Simulation summary

Within r2SCAN, from the optical spectrum, CaHf2SeS3 (Pm) is found to have a ħω_p (Drude) of 3.95 eV.